## YScCr2O6 in R3
r²SCAN+U and HSE06 results
remark: signs depend on the cell's orientation
piezoelectric strain coefficient d11: -1.9 pC/N
piezoelectric strain coefficient d14: 0.3 pC/N
piezoelectric strain coefficient d15: -1.5 pC/N
piezoelectric strain coefficient d22: 1.9 pC/N
piezoelectric strain coefficient d31: 2.6 pC/N
piezoelectric strain coefficient d33: -13.2 pC/N

## Ca5TiN4F2 in Amm2
r²SCAN results
remark: signs depend on the cell's orientation
piezoelectric strain coefficient d15: 27.5 pC/N
piezoelectric strain coefficient d24: -56.7 pC/N
piezoelectric strain coefficient d31: 7.1 pC/N
piezoelectric strain coefficient d32: -8.0 pC/N
piezoelectric strain coefficient d33: 0.5 pC/N

## ZrTiMoO6 in Pc
r²SCAN+U and HSE06 results
remark: signs depend on the cell's orientation
piezoelectric strain coefficient d31: 0.0 pC/N
piezoelectric strain coefficient d32: -0.2 pC/N
piezoelectric strain coefficient d33: 0.3 pC/N
piezoelectric strain coefficient d35: -1.4 pC/N

## Zr2TiNi4Sb4 in I-42m
r²SCAN results
remark: signs depend on the cell's orientation
piezoelectric strain coefficient d14: -2.2 pC/N
piezoelectric strain coefficient d36: -1.4 pC/N

## SnGe7Te8 in R3m
r²SCAN+rVV10 and r²SCAN results
remark: signs depend on the cell's orientation
piezoelectric strain coefficient d15: -129 pC/N
piezoelectric strain coefficient d22: 42.0 pC/N
piezoelectric strain coefficient d31: 12.8 pC/N
piezoelectric strain coefficient d33: -60.2 pC/N

## TlNbOBr4 in C2
r²SCAN+rVV10 and r²SCAN results
remark: signs depend on the cell's orientation
piezoelectric strain coefficient d34: 8.6 pC/N
piezoelectric strain coefficient d36: -1.3 pC/N

## SrGaPO in P63mc
r²SCAN results
remark: signs depend on the cell's orientation
piezoelectric strain coefficient d15: 12.0 pC/N
piezoelectric strain coefficient d31: 2.5 pC/N
piezoelectric strain coefficient d33: -2.3 pC/N

## LaZnFeSnO6 in Pc
r²SCAN+U and HSE06 results
remark: signs depend on the cell's orientation
piezoelectric strain coefficient d31: -0.5 pC/N
piezoelectric strain coefficient d32: 2.0 pC/N
piezoelectric strain coefficient d33: 0.1 pC/N
piezoelectric strain coefficient d35: -0.3 pC/N

## ordered Ga0.75Al0.25N in Pm
r²SCAN results
remark: signs depend on the cell's orientation
piezoelectric strain coefficient d11: 2.9 pC/N
piezoelectric strain coefficient d12: -1.5 pC/N
piezoelectric strain coefficient d13: -1.4 pC/N
piezoelectric strain coefficient d15: 0.0 pC/N
piezoelectric strain coefficient d24: 0.3 pC/N
piezoelectric strain coefficient d26: -3.0 pC/N

## Gd3ScO6 in Cmc21
r²SCAN and HSE06 results
remark: signs depend on the cell's orientation
piezoelectric strain coefficient d15: 1.2 pC/N
piezoelectric strain coefficient d24: 8.8 pC/N
piezoelectric strain coefficient d31: -2.1 pC/N
piezoelectric strain coefficient d32: 2.3 pC/N
piezoelectric strain coefficient d33: 0.3 pC/N

## ordered Mg0.5Cd0.5S in Cm
r²SCAN results
remark: signs depend on the cell's orientation
piezoelectric strain coefficient d11: -5.6 pC/N
piezoelectric strain coefficient d12: 2.6 pC/N
piezoelectric strain coefficient d13: 2.9 pC/N
piezoelectric strain coefficient d15: -4.7 pC/N
piezoelectric strain coefficient d24: 9.2 pC/N
piezoelectric strain coefficient d26: 4.6 pC/N

## ordered Ba1.5Sr0.5ZnWO6 in R3m
r²SCAN results
remark: signs depend on the cell's orientation
piezoelectric strain coefficient d15: 1.7 pC/N
piezoelectric strain coefficient d22: 1.7 pC/N
piezoelectric strain coefficient d31: 1.0 pC/N
piezoelectric strain coefficient d33: -1.6 pC/N

## La3Gd5O12 in I212121
r²SCAN and HSE06 results
remark: signs depend on the cell's orientation
piezoelectric strain coefficient d14: -0.3 pC/N
piezoelectric strain coefficient d25: -0.1 pC/N
piezoelectric strain coefficient d36: -0.4 pC/N

## Ag4CdSi2S7 in Cc
r²SCAN results
remark: signs depend on the cell's orientation
piezoelectric strain coefficient d11: -1.9 pC/N
piezoelectric strain coefficient d12: -5.6 pC/N
piezoelectric strain coefficient d13: 6.4 pC/N
piezoelectric strain coefficient d15: 5.9 pC/N
piezoelectric strain coefficient d24: -11.1 pC/N
piezoelectric strain coefficient d26: -11.8 pC/N

## PtSnSe in Pca21
r²SCAN results
remark: signs depend on the cell's orientation
piezoelectric strain coefficient d15: -3.7 pC/N
piezoelectric strain coefficient d24: -0.9 pC/N
piezoelectric strain coefficient d31: -1.5 pC/N
piezoelectric strain coefficient d32: 0.8 pC/N
piezoelectric strain coefficient d33: 0.7 pC/N

## Cu4ZnFeGe2S8 in Amm2
r²SCAN and HSE06 results
remark: signs depend on the cell's orientation
piezoelectric strain coefficient d15: 0.5 pC/N
piezoelectric strain coefficient d24: -0.5 pC/N
piezoelectric strain coefficient d31: 0.5 pC/N
piezoelectric strain coefficient d32: -0.4 pC/N
piezoelectric strain coefficient d33: 0.0 pC/N

## chalcopyrite zinc tin phosphide
r²SCAN results
remark: signs depend on the cell's orientation
piezoelectric strain coefficient d14: -0.5 pC/N
piezoelectric strain coefficient d36: -0.1 pC/N

## CrGeON in Pmc21
r²SCAN and HSE06 results
remark: signs depend on the cell's orientation
piezoelectric strain coefficient d15: 0.4 pC/N
piezoelectric strain coefficient d24: -2.0 pC/N
piezoelectric strain coefficient d31: -0.8 pC/N
piezoelectric strain coefficient d32: 7.5 pC/N
piezoelectric strain coefficient d33: 9.6 pC/N

## AgScCr2O8 in I-4m2
r²SCAN results
remark: signs depend on the cell's orientation
piezoelectric strain coefficient d15: 14.7 pC/N
piezoelectric strain coefficient d31: -3.5 pC/N

## BaCuTeO6 in P312
r²SCAN and HSE06 results
remark: signs depend on the cell's orientation
piezoelectric strain coefficient d14: -9.4 pC/N
piezoelectric strain coefficient d22: -6.4 pC/N

## Cu2CdGeSeS3 in Cm
r²SCAN results
remark: signs depend on the cell's orientation
piezoelectric strain coefficient d11: 0.4 pC/N
piezoelectric strain coefficient d12: -0.1 pC/N
piezoelectric strain coefficient d13: -0.3 pC/N
piezoelectric strain coefficient d15: 6.5 pC/N
piezoelectric strain coefficient d24: -5.1 pC/N
piezoelectric strain coefficient d26: -1.0 pC/N

## CuMnSbO6 in P42nm
r²SCAN+U and HSE06 results
remark: signs depend on the cell's orientation
piezoelectric strain coefficient d15: 0.6 pC/N
piezoelectric strain coefficient d31: 0.0 pC/N
piezoelectric strain coefficient d33: -0.1 pC/N

## AsPO5 in P212121
r²SCAN results
remark: signs depend on the cell's orientation
piezoelectric strain coefficient d14: 1.0 pC/N
piezoelectric strain coefficient d25: 0.4 pC/N
piezoelectric strain coefficient d36: 0.5 pC/N

## SrBi2Nb2O9 in Cmc21
r²SCAN results
remark: signs depend on the cell's orientation
piezoelectric strain coefficient d15: 26.5 pC/N
piezoelectric strain coefficient d24: 115 pC/N
piezoelectric strain coefficient d31: -4.5 pC/N
piezoelectric strain coefficient d32: 13.1 pC/N
piezoelectric strain coefficient d33: 30.4 pC/N